Computed values

With DFT-HSE06, we obtain for a Si dangling bond (backed by three N) with added F near the interface of Si3N4 on the polar faces of Al0.25Ga0.75N (1.0 Å into the amorphous Si3N4 from interface 2, the N face, (000-1), of Al0.25Ga0.75N against Si3N4) (remark: one site in one model; the site was built around H, so may be tight; a lower structure may be missing; not checked against measurements) a passivation reaction energy relative to F2 molecules, with the Fermi level at Al0.25Ga0.75N midgap (negative if exothermic) of -4.44 eV and a passivation energy ΔE_pass with HF as precursor and 1/2 H2 as by-product (negative = exothermic), EF at midgap of Al0.25Ga0.75N of -1.53 eV. Calculations on the clean (100) surface of cubic TaN after uptake of 5.2 O atoms/nm² (0.77 nm² cell) with r2SCAN+rVV10 (remark: a rebuilt layer, which a real surface needn't reach; the starting surface has a lower form) yield a number of back bonds broken in the simulation cell of 16. With LAK on r2SCAN geometries, we obtain for an O atom (bonded to 1 In and 4 Zn; 2.77 Å from the defect) at an O vacancy holding one H (charge -1; as H on metal; the missing O was bonded to 1 In and 3 Zn; nearest metals Zn at 1.9 Å, Zn at 2.0 Å, Zn at 2.1 Å, In at 2.2 Å and Zn at 3.1 Å) in In-Zn-O in the amorphous phase (In:Zn at. ratio 1:3) (remark: such values missed their lab check; a learned potential made the glass; it may ionize in a larger cell; metals trap two of the electrons, and in HSE06 such forms are almost never as stable as charge +1) a ¹⁷O quadrupole coupling constant (C_Q) of -1.64 MHz. Calculations on the reaction Mo(CH2CHCH2)Cp(CO)2* → Mo(CH2CHCH2)Cp(CO)* + CO* on Mo(110) precovered with 9.1 NH per nm² (1.75 nm² cell) with harmonic transition-state theory on rev-vdW-DF2 (remark: this method missed its lab check on clean surfaces' barriers; the layer has a lower arrangement that the search missed; may be too fast, as any rise to the separated fragments isn't counted) yield a log₁₀ of the forward rate constant kf (s⁻¹) at 200 °C of 1.4, a log₁₀ of the forward rate constant kf (s⁻¹) at 300 °C of 3.5, a log₁₀ of the forward rate constant kf (s⁻¹) at 400 °C of 5.1 and a decadic logarithm of the reactive sticking coefficient at 300 °C in the absence of blocking by the layer of 0.0. With harmonic transition-state theory on rev-vdW-DF2, we obtain for the elementary step Rh(CH2CHCH2)(CO)2* → Rh(CH2CHCH)(CO)2* + H* on O-covered Rh(111) with 7.9 preadsorbed O atoms per nm² (1.01 nm² cell) (remark: this method missed its lab check on clean surfaces' barriers; the barrier may be too high, as the path starts above the reactants' lowest state; the layer rearranges into a higher form than its reference, and a lower one may exist; the search may have missed a lower arrangement of the layer; may be too fast, as any rise to the separated fragments isn't counted) a decadic logarithm of the reactive sticking coefficient at 300 °C in the absence of blocking by the layer of -1.3. With RPBE//rev-vdW-DF2, we obtain for the decomposition of SiH2I2* to SiHI2* + H* over silicon-terminated tetragonal WSi2(112) with preadsorbed oxygen (12.9 atoms/nm²) (1.24 nm² cell) (remark: not checked against measurements; the surface itself rearranges; it may split as it lands; may include a further rebuilding of the surface) an energy of reaction with all species adsorbed separately of -0.18 eV. Calculations on Si3Ge (P-4m2) with Ga on 1.56% of the Ge sites (1.9×10²⁰ cm⁻³) (ordered alloy, periodic array of neutral dopants, at the undoped r2SCAN lattice, no spin-orbit coupling) with LAK on r2SCAN geometries (remark: the same calculation in HSE06 missed its lab check) yield a m_opt,c of the pristine host under rigid-band hole doping to the same carrier concentration of 0.326 mₑ and a conductivity effective mass perpendicular to c for the undoped host with rigid bands at the same hole concentration of 0.330 mₑ. Calculations on Si2Cl6* → SiCl2SiCl3* + Cl* on Ni-precovered, Si-terminated NiSi2(111) (15.6 Ni/nm²) (1.15 nm² cell) with optB88-vdW//rev-vdW-DF2 (remark: the same calculation in rev-vdW-DF2 missed its lab check on clean surfaces' barriers; the saddle is mainly another motion than the bond's breaking) yield an ETS − EIS, with the adsorbed reactant as initial state of 0.20 eV and an ETS relative to the gas-phase reactant of -0.89 eV. With DFT-PBEsol, we obtain for monolayer SnTe in the SnS structure (at +1% biaxial strain, in a form that is relaxed from a start with the two planes slid opposite ways, and the metals close together between the chalcogens, on the polar form's lattice) (remark: not checked against measurements; the gap closes, so it's sensitive to the k-mesh; it has no polar well) an energy difference ΔE relative to the polar phase of 256.14 meV per 4-atom cell. Calculations on [Ga(C2H3O2)3(H2O)3] in water (octahedral, singlet, ligand bound by 3 carboxyl O; ligand, in any protonation state: acetate) with ωB97M-V/SMD//B3LYP-D4 with 12 explicit outer waters yield a Σq_IAO(outer H2O) of 0.07 e. With HSE06 on r2SCAN+rVV10 geometries, we obtain for polar orthorhombic (Pca21) HfO2 with N on 3.12% of the anion sites and compensating vacancies on 1.56% of the O sites (clamped to the polar phase's (111) plane at -2% biaxial strain, in its own lowest orientation, Hf32O61N2 cell) (remark: not checked against measurements) a calculated E_gap (counting any defect levels) of 4.83 eV. Calculations on the aqueous oxidation of the Si-H bond of SiH-H on an edge of a ten-atom cage cut from silicon and capped with H, as on a (100) face (a cluster model of silicon) by ClO⁻ (3 further explicit waters, etchant at 1 mol/L, multistep oxidation) with LC-ωPBE-D3(BJ)/SMD//B3LYP-D4 (remark: this method missed its lab check; only the oxidant's O transfer was searched, and its Cl transfer may be much faster) yield a free energy of activation ΔG_act (25 °C, max. rise from reactants or any prior minimum) of 123.7 kJ mol⁻¹ and a per-bond log10 TST rate (rate in s⁻¹) for 1 M etchant at T = 25 °C of -8.9. Calculations on the reaction Ni(acac)2(g) + 1/2 Si2Cl6(g) + 9/2 H2(g) → NiSi(s) + 2 CH2CHCHCCH2(g) + 3 HCl(g) + 4 H2O(g) (acac: acetylacetonate) with RPBE//rev-vdW-DF2 (remark: this method missed its lab check, putting depositions too far uphill) yield a reaction energy (electronic) of 3.31 eV, a ΔG_rxn (200 °C, each gas at 1 bar) of 0.64 eV, a ΔG_rxn (300 °C, each gas at 1 bar) of 0.04 eV and a ΔG_rxn (400 °C, each gas at 1 bar) of -0.54 eV. With PBEsol with a finer k-mesh on r2SCAN+rVV10 geometries, we obtain for the monoclinic-phase (P21/c) ZrO2 (001) capacitor with shorted N-terminated TiN(111) top and bottom electrodes (8 cation planes thick, clamped to the polar phase's lattice, twofold axis a along the polar phase's long axis, rock-salt TiN strained to fit the film, abrupt single-domain model) (remark: not checked against measurements; the film didn't stay uniform, so its phase and any polarization are only the starting ones; an electrode reconstructed; an electrode reconstructed in the reference capacitor) a total energy of the capacitor minus that of its polar-film counterpart of -27 meV per formula unit. Calculations on an ordered monolayer of the sulfonic acid C10H5F17O3S (R-SO3H → RSO3* + H*, R = 1H,1H,2H,2H-perfluorodecyl, H* on a surface anion) on bare monoclinic HfO2(001) (3.79 molecules per nm², 1 per cell) with BEEF-vdW on rev-vdW-DF2 geometries (remark: this kind of calculation missed its lab check; such changes were mostly too negative; the surface may rebuild to a lower form) yield a coating-induced vacuum level shift without band bending of 0.35 eV. Calculations on F⁻-mediated splitting of GeH2(SiH3)-SiH3 (SiGe model cluster) at its Ge–Si bond under aqueous conditions (2 further explicit waters, etchant at 1 mol/L, direct path with no adduct) with ωB97M-V/SMD//B3LYP-D4 (remark: this method missed its lab check) yield an electronic energy of the reactant complex relative to the isolated reactants of -16.0 kJ mol⁻¹, an electronic energy of the first transition state relative to the separated reactants (Ge-F forms, Ge-O forms and Ge-Si breaks) of 107.4 kJ/mol, a relative electronic energy of the bond-cleaved intermediate with a new group on the central atom (separated reactants as zero) of 96.6 kJ mol⁻¹, an electronic energy of the second transition state (hydrogen transfer) with respect to the isolated reactants of 112.9 kJ mol⁻¹ and an electronic energy of the product complex relative to the isolated reactants of -2.3 kJ mol⁻¹.